crystal & symmetry & method & remark & result \\
\hline
GaRbC$_{2}$O$_{6}$ & R$\bar{3}$ & DFT-PBEsol & without LO-TO splitting & highest-frequency Γ mode without LO–TO splitting 1402 1/cm \\
Sr$_{2}$SeH$_{2}$ & I4/mmm & PBE0 & - & calculated smallest valence-to-conduction band gap at the same k-point 3.959 eV \\